DFT results

Formula; Space group; experiment; Method; Remark; Result
BaGdMo2O6; P-1; -; r2SCAN+U; -; calculated band gap 1.06 eV
AsHgP; R3; -; r2SCAN+rVV10; -; "density 6.43 g/cm³; energy above competing phases 134 meV/atom; cohesive energy 2.32 eV/atom"
AsBiK; C2/m; -; r2SCAN+rVV10; -; volume 34.5 Å³/atom
CrAs2O7; P21/c; -; r2SCAN+U; -; calculated least direct gap 0.65 eV
AlAsO3; R-3; -; HSE06; -; calculated least direct gap 5.70 eV
FSi; P-3m1; -; r2SCAN+rVV10; -; "density 2.16 g/cm³; energy above competing phases 332 meV/atom; cohesive energy 4.64 eV/atom"
perovskite O3PbRu; Pnma; -; PBEsol+DMFT at 600 K; -; magnetic ions' share of the states at the poorer edge of the gap by DMFT, taken as 0 if there is no gap or a wide band sets it 0.0 %
LiMg2FeO4; I4/mmm; -; r2SCAN+U; -; volume 9.1 Å³/atom
Li2CrCl4; Cmce; -; r2SCAN+U; the magnetic order is undecided; "largest atomic moment 3.47 μB; magnetisation 0.34 T; lead of parallel spins over the best other order 0.3 meV per magnetic atom"
F6LaLu; P2_1/m; -; r2SCAN; -; calculated band gap 7.09 eV
GaNaTe2; C2/c; -; r2SCAN; -; energy of formation -0.72 eV/atom
orthorhombic S2Si; Ibam; formation enthalpy = -250.6 kJ/mol (298 K); HSE06+D3; -; energy of formation -0.74 eV/atom
Mo(310) slab; Im-3m; Mo (Im-3m): mean surface energy = 2.6 J/m²; r2SCAN; -; surface energy 3.36 J/m2
AlLa2LuO6; C2/m; -; HSE06; -; calculated band gap 5.30 eV
H2Na2Ni3O10P2; C2/m; -; r2SCAN; -; energy of formation -1.85 eV/atom
LiSrH3; P-3m1; -; DD-r2SCANH with spin-orbit coupling; -; excess of the least direct gap over the band gap by DD-r2SCANH 0.02 eV